{"formula": "InLa3O6", "sg": "Cmc21", "case": "(221) facet", "xc": "r²SCAN", "surface energy [J/m2]": 0.93}
{"formula": "In5Co2Hf4", "sg": "Pbam", "case": "(100) facet", "xc": "r²SCAN", "surface energy [J/m2]": 0.97}
{"formula": "ScPt5Si", "sg": "P4/mmm", "case": "(001) surface", "xc": "r²SCAN", "surface energy [J/m2]": 1.97}
{"formula": "InSb3Se6", "sg": "P21/m", "case": "(10-1) facet", "xc": "r2SCAN+rVV10", "surface energy [J/m2]": 0.30}
{"formula": "Cu7Be", "sg": "P4/mmm", "case": "(001) surface", "xc": "r²SCAN", "surface energy [J/m2]": 1.69}
{"formula": "Ga2ZnGeN4", "sg": "Pmn21", "case": "(010) facet", "xc": "r²SCAN", "surface energy [J/m2]": 1.82}
{"formula": "GaV23Sc4Ge24", "sg": "C2", "case": "(11-1) facet", "xc": "r²SCAN", "surface energy [J/m2]": 1.80}
{"formula": "arsenopyrite (iron sulfarsenide)", "case": "(11-1) facet, no spin", "xc": "r²SCAN", "surface energy [J/m2]": 1.54}
{"formula": "In4Sc2O9", "sg": "P-3c1", "case": "(01-12) facet", "xc": "r2SCAN+U", "surface energy [J/m2]": 1.31}
{"formula": "L12 InZr3", "case": "(100) facet", "xc": "r²SCAN", "surface energy [J/m2]": 1.71}
{"formula": "potassium trichlorocadmate", "sg": "Pnma", "case": "(111) facet", "xc": "r2SCAN+rVV10", "surface energy [J/m2]": 0.37}
{"formula": "Ni2PtSi4", "sg": "C2/m", "case": "(31-2) surface, no spin", "xc": "r²SCAN", "surface energy [J/m2]": 1.55}
{"formula": "Ni8ZnSi2", "sg": "Immm", "case": "(031) surface, no spin", "xc": "r²SCAN", "surface energy [J/m2]": 2.27}
{"formula": "V5Ge", "sg": "Cmmm", "case": "(010) facet", "xc": "r²SCAN", "surface energy [J/m2]": 2.18}
{"formula": "InMgAgSe3", "sg": "Cm", "case": "(001) facet", "xc": "r2SCAN+rVV10", "surface energy [J/m2]": 0.55}
{"formula": "Ag2SrGeSe4", "sg": "I222", "case": "(100) facet", "xc": "r2SCAN+rVV10", "surface energy [J/m2]": 0.43}